Simulation summary

A nitrogen-for-selenium substitution (N(Se)) (site 3 of 3) in a sheet of In8Te2Se3S3 (1 out of 6) was studied in r²SCAN (remark: doubtful), where its valence band maximum below the vacuum level equals 5.6 eV.
An ultrathin sheet of FeCuO [P4/nmm, No. 129] (number of layers: 2) was studied in rVV10 (remark: not the ground state), where its workfunction equals 4.8 eV.
Within r²SCAN, a neutral O interstitial in Cd3HgSe2Te2 [Amm2] (32-atom cell) is found to have a largest host-atom relaxation distance of 0.881 Å.
Within vdW-DF, a (001)-oriented surface of BaCuBSe3 [C2/m, No. 12] (t_film = 7.1 Å) is found to have an electron affinity χ of 3.0 eV.
Within LDA, SrCaCoMoO6 [I-4] (remark: doubtful: it includes the strain energy of another functional's geometry) is found to have an E_mix (ref. Sr2CoMoO6 and Ca2CoMoO6, both I4/m) of 3.997 meV/atom.
A (110)-oriented surface of FeCo2Al3 [P4/mmm, No. 123] (t_film = 4.0 Å) was studied in GGA-PBEsol, where its density of states N(E) averaged over approximately EF ± 0.2 eV equals 1.027 states/eV per atom, its spin polarization near the Fermi level equals -33.68 % and its maximum local spin moment equals 2.154 μ_B.
Within GGA-PBEsol, Cs2RhF4Cl2 [I4/mmm, No. 139] is found to have a polycrystalline shear modulus in the Voigt-Reuss-Hill approximation of 5.93 GPa, a Hill Young's modulus EH of 15.07 GPa, a single-crystal elastic constant C11 of 36.08 GPa, a single-crystal elastic constant C12 of 8.83 GPa, a single-crystal elastic constant C13 of 3.89 GPa and a single-crystal elastic constant C33 of 10.86 GPa.
Within HSE06, a (11-20)-oriented surface of KBiSeTe [R3m, No. 160] (t_film = 6.6 Å) is found to have a surface energy σ of 0.4 J m⁻².